First-principles data

DFT (PBEsol) gives Zn₆Au₂AgHf₃ (Immm, no. 71) a density of 12.40 g/cm^3, a mean NN distance of 2.707 Å, a cell parameter a of 4.486 Å, a lattice parameter b of 6.327 Å, a unit cell dimension c of 13.49 Å and a mean separation ⟨d⟩ between silver and its 8 closest neighbors of 2.781 Å. HSE12s gives SnTa₃ (Pm-3n, no. 223) (under biaxial strain of -1.2% in the (001) plane) a density of states within about 0.2 eV of the Fermi energy of 0.831 states/eV per atom, an E_strain of 7.150 meV per atom and a mean biaxial stress (tension positive) of -4.946 GPa. r2SCAN meta-GGA gives chalcopyrite cadmium germanium diphosphide (I-42d, no. 122) an E_form of -0.17 eV per atom. Experiment gives it a formation enthalpy of -97.2 kJ/mol. HSE06 hybrid DFT predicts that CdKCs₂F₆ (C2/m, no. 12) (remark: without LO-TO splitting) has a highest optical phonon frequency at Γ of 404 cm-1. DFT (PBEsol) gives Ni₄CaO₈ (R-3m, no. 166) ((0001)-plane biaxial strain: +1.5%, cell clamped out of plane) (remark: without LO-TO splitting) a highest optical phonon frequency at Γ of 597 cm-1. MACE-MPA-0 (machine-learned potential) gives Nb₅MoN₆ (P-6m2, no. 187) a GH of 147.1 GPa, an isotropic Young's modulus in the Voigt–Reuss–Hill (VRH) scheme of 383.9 GPa, a second-order elastic constant C11 of 528.7 GPa, a second-order elastic constant C12 of 192.1 GPa, a second-order elastic constant C13 of 239.7 GPa and a second-order elastic constant C33 of 557.1 GPa. r2SCAN+rVV10 gives IrLaGe₃ (I4mm, no. 107) a cell volume per atom of 19.8 Å³/atom. r2SCAN+D3(BJ)-ATM gives CaGaAlSe2S2 (P21) (+1.6% biaxial strain in the (010) plane) an E_strain of 4.460 meV per atom and a mean biaxial stress (tension positive) of 1.801 GPa. DFT-LDA gives AlMo₆Ge (Pm-3, no. 200) a cell volume per atom of 14.5 Å³/atom. r2SCAN meta-GGA predicts that Mg₃Cd₂S₂Te₃ (R3m, no. 160) (under biaxial strain of +1% in the (0001) plane) (remark: without LO-TO splitting) has a highest optical phonon frequency at Γ of 307 cm-1. DFT (PBEsol) predicts that Fe₄RuTa (F-43m, no. 216) has a second-order elastic constant C44 of 146.9 GPa, a maximum local spin moment of 1.479 μ_B, a Poisson's ratio (Voigt–Reuss–Hill average) of 0.277, an aggregate compressional wave velocity VP of 5.928 km s⁻¹, a vt (polycrystal) of 3.294 km s⁻¹ and a θD from the mean sound velocity of 477.4 K. DFT-LDA predicts that GaLuRb₂Br₆ (R-3, no. 148) (remark: doubtful: it includes the strain energy of another functional's geometry) has an E_form of -1.79 eV per atom. PET-MAD-S 1.6 (machine-learned potential) gives Sc2InAl2N5 (R-3m) a cell volume per atom of 10.3 Å³/atom. DFT (PBEsol) gives In₃AgP₂Te₂ (P-4m2, no. 115) (remark: without LO-TO splitting) a highest optical phonon frequency at Γ of 299 cm-1. HSE06 hybrid DFT gives Sr₃OSe₂ (P-3m1, no. 164) (constrained to the Sr₃OS₂ lattice) a mean NN distance of 2.832 Å and an average distance from the Se site to its 6 nearest neighbors of 2.982 Å. r2SCAN meta-GGA gives Al₂GaP₂As (P3m1, no. 156) (under biaxial strain of +2.25% in the (0001) plane) a cell volume per atom of 21.9 Å³/atom. DFT (PBEsol) predicts that BiTeF (R-3m, no. 166) has a second-order elastic constant C13 of 35.30 GPa, a second-order elastic constant C33 of 126.5 GPa, a second-order elastic constant C44 of 5.56 GPa and a Poisson's ratio (Voigt–Reuss–Hill average) of 0.381. PET-MAD-S 1.6 (machine-learned potential) predicts that Al3SbTe2 (C2/m) has a cell volume per atom of 24.0 Å³/atom. HSE06 hybrid DFT gives MnCuLaGe₂ (I-4m2, no. 119) a magnetization M of 0.85 μ_B/atom. DFT (PBEsol) gives hexagonal Mn₃Ge (P6₃/mmc, no. 194) (under biaxial strain of -1.2% in the (11-20) plane) a cell volume per atom of 11.4 Å³/atom. MACE-MPA-0 (machine-learned potential) predicts that AuBO2 (I-42d) (remark: without LO-TO splitting) has a highest optical phonon frequency at Γ of 859 cm-1. r2SCAN+SOC gives TaV2Si6 (C222) a cell volume per atom of 13.2 Å³/atom. DFT (PBEsol) gives BaCaIn2Al2Te8 (P422) (-3% biaxial strain in the (001) plane, other dimensions held) (remark: without LO-TO splitting) a highest optical phonon frequency at Γ of 317 cm-1. PBEsol+DMFT predicts that NiZnTe (F-43m) has a maximum dynamically screened moment of a d shell in the paramagnetic state of 0.042 μ_B, a largest instantaneous d-shell moment m_inst of 0.885 μ_B and a m*/m_band of 1.176.